{"compound": "Y6Ni2Sn", "space_group": "Immm", "method": "r2SCAN meta-GGA", "K0 [GPa]": 59}